Calculated properties

| Crystal | System | Functional | Remark | log10 of the high-pressure-limit rate constant (cm³ molecule⁻¹ s⁻¹) at 100 °C | log10 of the high-pressure-limit rate constant (cm³ molecule⁻¹ s⁻¹) at 200 °C | log10 of the high-pressure-limit rate constant (cm³ molecule⁻¹ s⁻¹) at 300 °C | log10 of the high-pressure-limit rate constant (cm³ molecule⁻¹ s⁻¹) at 400 °C |
|---|---|---|---|---|---|---|---|
| the gas-phase reaction RuO4 + Si(OH)2(OSiH3)2 → RuO3(OSi(OH)(OSiH3)2)(OH) | second reactant: a molecular model of a geminal silanol; surface modeled: silica | transition-state theory with Eckart tunneling on PBE0-D3(BJ)//ωB97X-D3(BJ) | not checked against measurements | -30.4 | -27.2 | -25.1 | -23.6 |
| gas-phase protolysis WOCl4 + (CH3)3CNH2 → WO((CH3)3CNH)Cl3 + HCl | - | transition-state theory with Eckart tunneling on PW6B95-D3(BJ)//ωB97X-D3(BJ) | the same calculation in ωB97M-V missed its lab check on rates | -19.2 | -18.4 | -17.9 | -17.4 |
| gas-phase ligand exchange Cu(Me-amd) + BH3 → CuH + BH2N(C(CH3)(NCH3))(CH3) | Me-amd: N,N'-dimethylacetamidinate | transition-state theory with Eckart tunneling on PBE0-D3(BJ)//ωB97X-D3(BJ) | not checked against measurements; in ωB97M-V at 300 °C it's limited by collisions, so only an upper bound; overstated, as the saddle lies below the reactants; the pair may be trapped as a complex | -9.2 | -9.2 | -9.1 | -9.1 |
| the gas-phase oxidative addition Ir(acac)(cod) + H2 → IrH2(acac)(cod) | acac: acetylacetonate, cod: 1,5-cyclooctadiene | transition-state theory with Eckart tunneling on ωB97M-V//ωB97X-D3(BJ) | this method missed its lab check on rates; may be far slower at low pressure | -19.5 | -17.9 | -16.9 | -16.1 |